We ran rev-vdW-DF2 on an ordered monolayer of the thiol C11H25NS (R-SH → RS* + ½ H2, R = 11-aminoundecyl) on bare Ir(111) (5.24 molecules per nm², 1 per cell) (remark: not checked against measurements) and found that its work function of the uncoated surface is 5.79 eV.
We ran BEEF-vdW on rev-vdW-DF2 geometries on an ordered monolayer of the carboxylic acid C13H26O2 (R-COOH → RCOO* + ½ H2, R = dodecyl) on bare Al(111) surface (packing density 4.15 molecules/nm², 2 per supercell) (remark: not checked against measurements) and found that its work function of the uncoated surface is 4.27 eV.
When an ordered monolayer of the amine C18H39N (R-NH2 → RNH2*, R = octadecyl) on bare CoSi2(111), ending in a Si-Co-Si trilayer (4.1 molecules per nm², 2 per cell) is calculated with r2SCAN+rVV10 on rev-vdW-DF2 geometries (remark: not checked against measurements), the work function of the uncoated surface is 5.34 eV.
We ran r2SCAN+rVV10 on rev-vdW-DF2 geometries on an ordered monolayer of the carboxylic acid C19H38O2 (R-COOH → RCOO* + ½ H2, R = octadecyl) on bare Cu(110) surface (packing density 3.72 molecules/nm², 1 per supercell) (remark: not checked against measurements) and found that its work function of the uncoated surface is 4.55 eV.